At the r²SCAN level, Y₂PtCu in Pmc2₁, #26 shows a volume of 22 Å³ per atom.

According to r²SCAN, Mg6Pd5Sb in Immm has a volume of 17 Å³ per atom.

According to r²SCAN, SrYGa in Cmcm has a volume of 34 Å³ per atom.

At the r²SCAN+rVV10 level, LiMgGa₂Br₅ in Cmc2₁, #36 shows a volume of 27 Å³ per atom.